Computed values

We ran r²SCAN on a Si-centred dangling bond with O₂Si back-bonds near the interface of SiO2 grown on Si(110) (1.4 Å into the amorphous SiO2 from interface 1, total charge 0, reaction: Si-H → bare Si + H in a nearby bond) (remark: one path at one site in one model; the bonds that change differ from those named; a lower spin state wasn't relaxed; the same calculation in HSE06 missed its lab check) and found that its forward activation energy is 3.09 eV and its reverse barrier is 0.56 eV.

We ran LC-ωPBE on a C DB with three Si nearest neighbours near the interface of SiO2/4H-SiC, polar faces (0.8 Å into the 4H-SiC from interface 2, the C face, (000-1), of 4H-SiC against SiO2, total charge 0, reaction: C• + HF → C-F + H) (remark: one path at one site in one model; not checked against measurements) and found that its forward activation energy is 3.59 eV, its reverse barrier is 1.09 eV and its ΔE_rxn is 2.50 eV.